First-principles data

| formula | system | theory | remark | result |
|---|---|---|---|---|
| 4H-SiC(0001) surface with each topmost Si atom terminated by one H atom | etch step (*C)3SiF + HF(g) → (*C)2SiF2 + *CH (HF breaking the Si-C back bond), 0.98 nm² cell | r2SCAN+rVV10 | on the hexagonally stacked one of this polytype's two terraces | final-state length of the newly formed Si–F bond 1.60 angstrom; final-state length of the newly formed C–H bond 1.08 angstrom |
| α-cristobalite SiO2(101) with 4.9 single silanols per nm² | etch step (*O)2(*S)SiF + HF(g) → (*O)(*S)SiF2 + *OH (HF breaking the Si-O back bond; S in place of one of the site's O neighbours), 1.63 nm² cell | r2SCAN+rVV10 | - | product-state length of the new Si-F bond 1.59 angstrom; product-state length of the new O-H bond 0.96 angstrom |
| β-Si3N4(0001) with 6.0 NH2 and 6.0 NH per nm² | etch step (*N)2(*NH)Si(NH2) + COF2(g) → (*N)2(*NH)SiF + NH2(COF)(g) (COF2 replacing NH2), 1.50 nm² cell | r2SCAN+rVV10 | - | product-state length of the new Si-F bond 1.61 angstrom |
| Si(111), with one Br on each top Si atom | etch step (*Si)3SiBr + HF(g) → (*Si)3SiF + HBr(g) (HF replacing Br), 1.15 nm² cell | r2SCAN+rVV10 | - | final-state length of the newly formed Si–F bond 1.61 angstrom |